{"compound": "monoclinic ZrO2", "system": "C at the O position adjacent to Hf at the Zr position, charge +1, spin 1/2, on the O site with 3 Zr at a mean 2.09 Å, about C1 symmetry, nucleus: Zr with 7 O at 2.04 to 2.29 Å, 3.15 Å from the atom with the most spin", "method": "r2SCAN on HSE06 geometries", "remark": "the isotropic part lacks core polarization; in a test radical the isotropic part was over 25% off the all-electron value", "⁹¹Zr anisotropic hyperfine coupling constant b (A∥ = a + 2b) [MHz]": -2.00}